Simulation summary

Q: What does Boltzmann equation in PET-MAD, on a structure that the potential relaxed and DFT didn't give for ordered ZnSe₀.₂₅S₀.₇₅ (P4̄3m, No. 215) (temperature: 300)?
A: The mean lattice thermal conductivity at 300 K by the Boltzmann equation in a learned potential is 20.98 W/(m K), the lattice thermal conductivity in its best direction at 300 K by the Boltzmann equation in a learned potential is 20.98 W/(m K), the lattice thermal conductivity in its worst direction at 300 K by the Boltzmann equation in a learned potential is 20.98 W/(m K), the ratio of the best direction's lattice thermal conductivity to the worst's at 300 K by the Boltzmann equation in a learned potential is 1.00, the mean lattice thermal conductivity with one isotope of each element at 300 K by the Boltzmann equation in a learned potential is 22.50 W/(m K) and the mean width of the phonons, as a share of their frequency, at 300 K by the Boltzmann equation in a learned potential is 1.60 %.

Task: estimate the Boltzmann equation in PET-MAD, on a structure that the potential relaxed and DFT didn't result for Mg5SeS4 (R3m) (temperature: 300, grain: 20).
Answer: mean lattice thermal conductivity at 300 K by the Boltzmann equation in a learned potential 19.99 W/(m K), lattice thermal conductivity in its best direction at 300 K by the Boltzmann equation in a learned potential 24.61 W/(m K), lattice thermal conductivity in its worst direction at 300 K by the Boltzmann equation in a learned potential 10.75 W/(m K), ratio of the best direction's lattice thermal conductivity to the worst's at 300 K by the Boltzmann equation in a learned potential 2.29, mean lattice thermal conductivity with one isotope of each element at 300 K by the Boltzmann equation in a learned potential 21.23 W/(m K) and mean width of the phonons, as a share of their frequency, at 300 K by the Boltzmann equation in a learned potential 0.62 %

Q: What does Boltzmann equation in PET-MAD, on a structure that the potential relaxed and DFT didn't give for AsBeHSr (P3m1, No. 156) (temperature: 300, grain: 50)?
A: The mean lattice thermal conductivity at 300 K by the Boltzmann equation in a learned potential is 16.23 W/(m K), the lattice thermal conductivity in its best direction at 300 K by the Boltzmann equation in a learned potential is 18.66 W/(m K), the lattice thermal conductivity in its worst direction at 300 K by the Boltzmann equation in a learned potential is 11.36 W/(m K), the ratio of the best direction's lattice thermal conductivity to the worst's at 300 K by the Boltzmann equation in a learned potential is 1.64, the mean lattice thermal conductivity with one isotope of each element at 300 K by the Boltzmann equation in a learned potential is 16.59 W/(m K) and the mean width of the phonons, as a share of their frequency, at 300 K by the Boltzmann equation in a learned potential is 0.38 %.

Q: What does Boltzmann equation in PET-MAD, on a structure that the potential relaxed and DFT didn't give for Tl2Pb4Mg3Ge4S16 (I-42d) (temperature: 300)?
A: The mean lattice thermal conductivity at 300 K by the Boltzmann equation in a learned potential is 0.39 W/(m K), the lattice thermal conductivity in its best direction at 300 K by the Boltzmann equation in a learned potential is 0.41 W/(m K), the lattice thermal conductivity in its worst direction at 300 K by the Boltzmann equation in a learned potential is 0.38 W/(m K), the ratio of the best direction's lattice thermal conductivity to the worst's at 300 K by the Boltzmann equation in a learned potential is 1.08, the mean lattice thermal conductivity with one isotope of each element at 300 K by the Boltzmann equation in a learned potential is 0.39 W/(m K) and the mean width of the phonons, as a share of their frequency, at 300 K by the Boltzmann equation in a learned potential is 6.01 %.

Task: estimate the Boltzmann equation in PET-MAD, on a structure that the potential relaxed and DFT didn't result for Ge₃N₄ (P6₃/m, No. 176) (temperature: 300).
Answer: mean lattice thermal conductivity at 300 K by the Boltzmann equation in a learned potential 55.92 W/(m K), lattice thermal conductivity in its best direction at 300 K by the Boltzmann equation in a learned potential 100.94 W/(m K), lattice thermal conductivity in its worst direction at 300 K by the Boltzmann equation in a learned potential 33.41 W/(m K), ratio of the best direction's lattice thermal conductivity to the worst's at 300 K by the Boltzmann equation in a learned potential 3.02, mean lattice thermal conductivity with one isotope of each element at 300 K by the Boltzmann equation in a learned potential 65.04 W/(m K) and mean width of the phonons, as a share of their frequency, at 300 K by the Boltzmann equation in a learned potential 0.23 %

Q: What does Boltzmann equation in PET-MAD, on a structure that the potential relaxed and DFT didn't give for N₂SiZn (I4̄2d, No. 122) (temperature: 300)?
A: The mean lattice thermal conductivity at 300 K by the Boltzmann equation in a learned potential is 51.35 W/(m K), the lattice thermal conductivity in its best direction at 300 K by the Boltzmann equation in a learned potential is 51.88 W/(m K), the lattice thermal conductivity in its worst direction at 300 K by the Boltzmann equation in a learned potential is 51.08 W/(m K), the ratio of the best direction's lattice thermal conductivity to the worst's at 300 K by the Boltzmann equation in a learned potential is 1.02, the mean lattice thermal conductivity with one isotope of each element at 300 K by the Boltzmann equation in a learned potential is 54.06 W/(m K) and the mean width of the phonons, as a share of their frequency, at 300 K by the Boltzmann equation in a learned potential is 0.68 %.

Q: What does Boltzmann equation in PET-MAD, on a structure that the potential relaxed and DFT didn't give for Al₂CdSb₄Sn (I4̄, No. 82) (temperature: 300)?
A: The mean lattice thermal conductivity at 300 K by the Boltzmann equation in a learned potential is 10.59 W/(m K), the lattice thermal conductivity in its best direction at 300 K by the Boltzmann equation in a learned potential is 11.09 W/(m K), the lattice thermal conductivity in its worst direction at 300 K by the Boltzmann equation in a learned potential is 9.59 W/(m K), the ratio of the best direction's lattice thermal conductivity to the worst's at 300 K by the Boltzmann equation in a learned potential is 1.16, the mean lattice thermal conductivity with one isotope of each element at 300 K by the Boltzmann equation in a learned potential is 10.76 W/(m K) and the mean width of the phonons, as a share of their frequency, at 300 K by the Boltzmann equation in a learned potential is 0.73 %.

Task: estimate the Boltzmann equation in PET-MAD, on a structure that the potential relaxed and DFT didn't result for CuNaO₂ (Cmcm, No. 63) (temperature: 300).
Answer: mean lattice thermal conductivity at 300 K by the Boltzmann equation in a learned potential 9.02 W/(m K), lattice thermal conductivity in its best direction at 300 K by the Boltzmann equation in a learned potential 18.44 W/(m K), lattice thermal conductivity in its worst direction at 300 K by the Boltzmann equation in a learned potential 4.05 W/(m K), ratio of the best direction's lattice thermal conductivity to the worst's at 300 K by the Boltzmann equation in a learned potential 4.55, mean lattice thermal conductivity with one isotope of each element at 300 K by the Boltzmann equation in a learned potential 9.10 W/(m K) and mean width of the phonons, as a share of their frequency, at 300 K by the Boltzmann equation in a learned potential 2.36 %

Task: estimate the Boltzmann equation in PET-MAD, on a structure that the potential relaxed and DFT didn't result for B₂HfHgO₆ (R3̄, No. 148) (temperature: 300).
Answer: mean lattice thermal conductivity at 300 K by the Boltzmann equation in a learned potential 3.86 W/(m K), lattice thermal conductivity in its best direction at 300 K by the Boltzmann equation in a learned potential 4.24 W/(m K), lattice thermal conductivity in its worst direction at 300 K by the Boltzmann equation in a learned potential 3.12 W/(m K), ratio of the best direction's lattice thermal conductivity to the worst's at 300 K by the Boltzmann equation in a learned potential 1.36, mean lattice thermal conductivity with one isotope of each element at 300 K by the Boltzmann equation in a learned potential 3.92 W/(m K) and mean width of the phonons, as a share of their frequency, at 300 K by the Boltzmann equation in a learned potential 2.12 %

Task: estimate the Boltzmann equation in PET-MAD, on a structure that the potential relaxed and DFT didn't result for La₁₀O₁₀Se₉ (P1̄, No. 2) (temperature: 300).
Answer: mean lattice thermal conductivity at 300 K by the Boltzmann equation in a learned potential 1.79 W/(m K), lattice thermal conductivity in its best direction at 300 K by the Boltzmann equation in a learned potential 2.22 W/(m K), lattice thermal conductivity in its worst direction at 300 K by the Boltzmann equation in a learned potential 1.02 W/(m K), ratio of the best direction's lattice thermal conductivity to the worst's at 300 K by the Boltzmann equation in a learned potential 2.18, mean lattice thermal conductivity with one isotope of each element at 300 K by the Boltzmann equation in a learned potential 1.80 W/(m K) and mean width of the phonons, as a share of their frequency, at 300 K by the Boltzmann equation in a learned potential 2.63 %

Q: What does Boltzmann equation in PET-MAD, on a structure that the potential relaxed and DFT didn't give for Au6HgSi22P6 (R-3) (temperature: 300)?
A: The mean lattice thermal conductivity at 300 K by the Boltzmann equation in a learned potential is 19.75 W/(m K), the lattice thermal conductivity in its best direction at 300 K by the Boltzmann equation in a learned potential is 20.70 W/(m K), the lattice thermal conductivity in its worst direction at 300 K by the Boltzmann equation in a learned potential is 19.28 W/(m K), the ratio of the best direction's lattice thermal conductivity to the worst's at 300 K by the Boltzmann equation in a learned potential is 1.07, the mean lattice thermal conductivity with one isotope of each element at 300 K by the Boltzmann equation in a learned potential is 20.10 W/(m K) and the mean width of the phonons, as a share of their frequency, at 300 K by the Boltzmann equation in a learned potential is 0.50 %.

Q: What does Boltzmann equation in PET-MAD, on a structure that the potential relaxed and DFT didn't give for ordered Hg₀.₅Cd₀.₂₅Zn₀.₂₅Se (I4̄2m, No. 121) (temperature: 300)?
A: The mean lattice thermal conductivity at 300 K by the Boltzmann equation in a learned potential is 0.69 W/(m K), the lattice thermal conductivity in its best direction at 300 K by the Boltzmann equation in a learned potential is 0.83 W/(m K), the lattice thermal conductivity in its worst direction at 300 K by the Boltzmann equation in a learned potential is 0.42 W/(m K), the ratio of the best direction's lattice thermal conductivity to the worst's at 300 K by the Boltzmann equation in a learned potential is 1.96, the mean lattice thermal conductivity with one isotope of each element at 300 K by the Boltzmann equation in a learned potential is 0.69 W/(m K) and the mean width of the phonons, as a share of their frequency, at 300 K by the Boltzmann equation in a learned potential is 6.35 %.

Q: What does Boltzmann equation in PET-OMat, on a structure that the potential relaxed and DFT didn't give for Cr₃CsNi₂O₁₂Rb (P2₁3, No. 198) (temperature: 300)?
A: The mean lattice thermal conductivity at 300 K by the Boltzmann equation in a learned potential is 0.76 W/(m K), the lattice thermal conductivity in its best direction at 300 K by the Boltzmann equation in a learned potential is 0.76 W/(m K), the lattice thermal conductivity in its worst direction at 300 K by the Boltzmann equation in a learned potential is 0.76 W/(m K), the ratio of the best direction's lattice thermal conductivity to the worst's at 300 K by the Boltzmann equation in a learned potential is 1.00, the mean lattice thermal conductivity with one isotope of each element at 300 K by the Boltzmann equation in a learned potential is 0.76 W/(m K) and the mean width of the phonons, as a share of their frequency, at 300 K by the Boltzmann equation in a learned potential is 7.03 %.

Task: estimate the Boltzmann equation in PET-MAD, on a structure that the potential relaxed and DFT didn't result for O₂Ti (Pbca, No. 61) (temperature: 300).
Answer: mean lattice thermal conductivity at 300 K by the Boltzmann equation in a learned potential 5.45 W/(m K), lattice thermal conductivity in its best direction at 300 K by the Boltzmann equation in a learned potential 5.66 W/(m K), lattice thermal conductivity in its worst direction at 300 K by the Boltzmann equation in a learned potential 5.13 W/(m K), ratio of the best direction's lattice thermal conductivity to the worst's at 300 K by the Boltzmann equation in a learned potential 1.10, mean lattice thermal conductivity with one isotope of each element at 300 K by the Boltzmann equation in a learned potential 5.46 W/(m K) and mean width of the phonons, as a share of their frequency, at 300 K by the Boltzmann equation in a learned potential 3.98 %
In the lab, O2Ti (phase not stated) shows a thermal conductivity of 8.48 W/(m K) (polycrystal, 300 K).

Q: What does Boltzmann equation in PET-MAD, on a structure that the potential relaxed and DFT didn't give for In₂La₄O₉ (P2₁/c, No. 14) (temperature: 300)?
A: The mean lattice thermal conductivity at 300 K by the Boltzmann equation in a learned potential is 0.91 W/(m K), the lattice thermal conductivity in its best direction at 300 K by the Boltzmann equation in a learned potential is 0.98 W/(m K), the lattice thermal conductivity in its worst direction at 300 K by the Boltzmann equation in a learned potential is 0.87 W/(m K), the ratio of the best direction's lattice thermal conductivity to the worst's at 300 K by the Boltzmann equation in a learned potential is 1.12, the mean lattice thermal conductivity with one isotope of each element at 300 K by the Boltzmann equation in a learned potential is 0.91 W/(m K) and the mean width of the phonons, as a share of their frequency, at 300 K by the Boltzmann equation in a learned potential is 6.11 %.

Q: What does Boltzmann equation in PET-MAD, on a structure that the potential relaxed and DFT didn't give for BaOSr₃Te₃ (P4/nmm, No. 129) (temperature: 300)?
A: The mean lattice thermal conductivity at 300 K by the Boltzmann equation in a learned potential is 2.65 W/(m K), the lattice thermal conductivity in its best direction at 300 K by the Boltzmann equation in a learned potential is 3.57 W/(m K), the lattice thermal conductivity in its worst direction at 300 K by the Boltzmann equation in a learned potential is 0.83 W/(m K), the ratio of the best direction's lattice thermal conductivity to the worst's at 300 K by the Boltzmann equation in a learned potential is 4.32, the mean lattice thermal conductivity with one isotope of each element at 300 K by the Boltzmann equation in a learned potential is 2.68 W/(m K) and the mean width of the phonons, as a share of their frequency, at 300 K by the Boltzmann equation in a learned potential is 2.58 %.

Q: What does Boltzmann equation in PET-MAD, on a structure that the potential relaxed and DFT didn't give for AsCsK₂Te₃ (P2₁3, No. 198) (temperature: 300)?
A: The mean lattice thermal conductivity at 300 K by the Boltzmann equation in a learned potential is 0.26 W/(m K), the lattice thermal conductivity in its best direction at 300 K by the Boltzmann equation in a learned potential is 0.26 W/(m K), the lattice thermal conductivity in its worst direction at 300 K by the Boltzmann equation in a learned potential is 0.26 W/(m K), the ratio of the best direction's lattice thermal conductivity to the worst's at 300 K by the Boltzmann equation in a learned potential is 1.00, the mean lattice thermal conductivity with one isotope of each element at 300 K by the Boltzmann equation in a learned potential is 0.26 W/(m K) and the mean width of the phonons, as a share of their frequency, at 300 K by the Boltzmann equation in a learned potential is 4.80 %.

Task: estimate the Boltzmann equation in PET-MAD, on a structure that the potential relaxed and DFT didn't result for CuO₄Pd₃ (Pmna, No. 53) (temperature: 300).
Answer: mean lattice thermal conductivity at 300 K by the Boltzmann equation in a learned potential 36.41 W/(m K), lattice thermal conductivity in its best direction at 300 K by the Boltzmann equation in a learned potential 40.01 W/(m K), lattice thermal conductivity in its worst direction at 300 K by the Boltzmann equation in a learned potential 31.09 W/(m K), ratio of the best direction's lattice thermal conductivity to the worst's at 300 K by the Boltzmann equation in a learned potential 1.29, mean lattice thermal conductivity with one isotope of each element at 300 K by the Boltzmann equation in a learned potential 38.57 W/(m K) and mean width of the phonons, as a share of their frequency, at 300 K by the Boltzmann equation in a learned potential 0.71 %

Q: What does Boltzmann equation in PET-MAD, on a structure that the potential relaxed and DFT didn't give for GeO₆Sr₂Ti (Fm3̄m, No. 225) (temperature: 300, grain: 20)?
A: The mean lattice thermal conductivity at 300 K by the Boltzmann equation in a learned potential is 10.18 W/(m K), the lattice thermal conductivity in its best direction at 300 K by the Boltzmann equation in a learned potential is 10.18 W/(m K), the lattice thermal conductivity in its worst direction at 300 K by the Boltzmann equation in a learned potential is 10.18 W/(m K), the ratio of the best direction's lattice thermal conductivity to the worst's at 300 K by the Boltzmann equation in a learned potential is 1.00, the mean lattice thermal conductivity with one isotope of each element at 300 K by the Boltzmann equation in a learned potential is 10.26 W/(m K) and the mean width of the phonons, as a share of their frequency, at 300 K by the Boltzmann equation in a learned potential is 2.25 %.

Task: estimate the Boltzmann equation in PET-MAD, on a structure that the potential relaxed and DFT didn't result for B₂MgO₆Si (R3̄, No. 148) (temperature: 300).
Answer: mean lattice thermal conductivity at 300 K by the Boltzmann equation in a learned potential 22.37 W/(m K), lattice thermal conductivity in its best direction at 300 K by the Boltzmann equation in a learned potential 26.01 W/(m K), lattice thermal conductivity in its worst direction at 300 K by the Boltzmann equation in a learned potential 15.11 W/(m K), ratio of the best direction's lattice thermal conductivity to the worst's at 300 K by the Boltzmann equation in a learned potential 1.72, mean lattice thermal conductivity with one isotope of each element at 300 K by the Boltzmann equation in a learned potential 22.97 W/(m K) and mean width of the phonons, as a share of their frequency, at 300 K by the Boltzmann equation in a learned potential 0.76 %

Task: estimate the Boltzmann equation in PET-MAD, on a structure that the potential relaxed and DFT didn't result for Li2BeGeS4 (I-4) (temperature: 300).
Answer: mean lattice thermal conductivity at 300 K by the Boltzmann equation in a learned potential 13.33 W/(m K), lattice thermal conductivity in its best direction at 300 K by the Boltzmann equation in a learned potential 15.86 W/(m K), lattice thermal conductivity in its worst direction at 300 K by the Boltzmann equation in a learned potential 12.06 W/(m K), ratio of the best direction's lattice thermal conductivity to the worst's at 300 K by the Boltzmann equation in a learned potential 1.31, mean lattice thermal conductivity with one isotope of each element at 300 K by the Boltzmann equation in a learned potential 13.88 W/(m K) and mean width of the phonons, as a share of their frequency, at 300 K by the Boltzmann equation in a learned potential 0.84 %

Q: What does Boltzmann equation in PET-MAD, on a structure that the potential relaxed and DFT didn't give for Li₂O₄TiZn (I4̄2m, No. 121) (temperature: 300)?
A: The mean lattice thermal conductivity at 300 K by the Boltzmann equation in a learned potential is 16.72 W/(m K), the lattice thermal conductivity in its best direction at 300 K by the Boltzmann equation in a learned potential is 19.96 W/(m K), the lattice thermal conductivity in its worst direction at 300 K by the Boltzmann equation in a learned potential is 10.25 W/(m K), the ratio of the best direction's lattice thermal conductivity to the worst's at 300 K by the Boltzmann equation in a learned potential is 1.95, the mean lattice thermal conductivity with one isotope of each element at 300 K by the Boltzmann equation in a learned potential is 17.68 W/(m K) and the mean width of the phonons, as a share of their frequency, at 300 K by the Boltzmann equation in a learned potential is 1.05 %.

Q: What does Boltzmann equation in PET-MAD, on a structure that the potential relaxed and DFT didn't give for B₂MgO₆Sn (R3̄, No. 148) (temperature: 300)?
A: The mean lattice thermal conductivity at 300 K by the Boltzmann equation in a learned potential is 13.82 W/(m K), the lattice thermal conductivity in its best direction at 300 K by the Boltzmann equation in a learned potential is 14.93 W/(m K), the lattice thermal conductivity in its worst direction at 300 K by the Boltzmann equation in a learned potential is 11.61 W/(m K), the ratio of the best direction's lattice thermal conductivity to the worst's at 300 K by the Boltzmann equation in a learned potential is 1.29, the mean lattice thermal conductivity with one isotope of each element at 300 K by the Boltzmann equation in a learned potential is 14.43 W/(m K) and the mean width of the phonons, as a share of their frequency, at 300 K by the Boltzmann equation in a learned potential is 0.87 %.

Q: What does Boltzmann equation in PET-MAD, on a structure that the potential relaxed and DFT didn't give for CuO₂Pt (Pmna, No. 53) (temperature: 300)?
A: The mean lattice thermal conductivity at 300 K by the Boltzmann equation in a learned potential is 25.61 W/(m K), the lattice thermal conductivity in its best direction at 300 K by the Boltzmann equation in a learned potential is 30.88 W/(m K), the lattice thermal conductivity in its worst direction at 300 K by the Boltzmann equation in a learned potential is 19.71 W/(m K), the ratio of the best direction's lattice thermal conductivity to the worst's at 300 K by the Boltzmann equation in a learned potential is 1.57, the mean lattice thermal conductivity with one isotope of each element at 300 K by the Boltzmann equation in a learned potential is 26.00 W/(m K) and the mean width of the phonons, as a share of their frequency, at 300 K by the Boltzmann equation in a learned potential is 1.32 %.